DFT results

compound	symmetry	system	theory	remark	result
Al<sub>7</sub>As<sub>3</sub>PSb<sub>3</sub>	No. 1	keeping the Ga<sub>7</sub>As<sub>3</sub>PSb<sub>3</sub> lattice	PBE	-	mean NN distance 2.500 Å; mean distance d<sub>avg</sub> of the 4 nearest atoms from the Al site 2.562 Å
MnPSe<sub>3</sub>	-	free-standing 2D crystal	PBE	not the ground state	mean NN distance 2.322 Å; vertical height h between the lowest and highest atoms 3.408 Å; lattice parameter a 6.401 Å; average Se-site bond length (first coordination sphere) 2.221 Å